Simulation summary

1. Sc6MoBi2 [P-62m]: DFT (r2SCAN) plasma energy 1.04 eV, root mean square (RMS) electron velocity on the Fermi surface 1.75 ×10⁵ m/s, resistivity–mean free path product (ρλ) 85.6 ×10⁻¹⁶ Ω m², minimum unscreened plasma frequency 0.78 eV, largest principal value of ωp 1.15 eV, ρλ along the most favorable axis 70.6 ×10⁻¹⁶ Ω m²
2. SrNiRuGe2 [I-4m2]: DFT (r2SCAN) cell volume per atom 18.5 Å3/atom
3. Sr2LaSi6 [P6/mmm]: DFT (r2SCAN) position of the reflectivity dip 460 nm, reflectance at the dip 36 %
4. SmZn5 [P6/mmm]: DFT (r2SCAN) elastic shear modulus 50.7 GPa, elastic modulus 128 GPa, Poisson coefficient 0.26, density ρ 7.81 g/cm3, bulk modulus B 89.3 GPa, universal anisotropy index A^U 0.43